HSEsol run on GaSe, Te-on-Se substitution (site 1 of 3) in a sheet, 1 in 18 finished: ionization potential = 5.99 eV